Hg5Ga2S8 [I-4m2] | AMSET (on r2SCAN's bands) | mobility of electrons in the photodiode 166.8 cm²/(V s) | mobility of holes in the photodiode 7.5 cm²/(V s)
SrCaCrNbO₆ [Pc] | r2SCAN+U | energy of formation -3.12 eV per atom
Ba4Ta2O9 [P-3c1], (0001) surface | DFT-r2SCAN | ionization potential 2.00 eV
InCrCl₆(112̄) [C2] | DFT-r2SCAN | surface energy 0.18 J/m²